Simulation summary

| crystal | space group | functional | calculated energy band gap [eV] | observed |
|---|---|---|---|---|
| Li2PHSe4 | No. 31 | HSE06 | 2.29 | - |
| Na6NpO6 | No. 148 | HSE06 | 4.28 | - |
| Na2TeO4 | No. 60 | HSE06 | 3.89 | - |
| Rb2VCl4F | No. 123 | HSE06 | 3.22 | - |
| MoRh4 | No. 87 | r²SCAN | 0.00 | - |
| K2U2MoO10 | No. 14 | HSE06 | 3.73 | - |
| Cs3IrH6 | No. 225 | HSE06 | 4.17 | - |
| BiFe(BO3)2 | No. 148 | HSE06 | 3.16 | - |
| ordered Sn0.75Ge0.25Se | No. 6 | HSE06 | 0.95 | - |
| ordered Rb0.5Li0.5CoBr4 | No. 2 | HSE06 | 1.97 | - |
| Ag6S2F | No. 12 | r²SCAN | 0.00 | - |
| Na3ThPu2Se6 | No. 12 | HSE06 | 0.37 | - |
| Ni2PtS4 | No. 74 | r²SCAN | 0.00 | - |
| kappa-Ga2O3 | Pna21 | HSE06 | 4.28 | band gap = 4.9 eV (κ) |
| K3Sc3ZrSe8 | No. 166 | HSE06 | 1.86 | - |
| PtTi3S8 | No. 166 | HSE06 | 0.79 | - |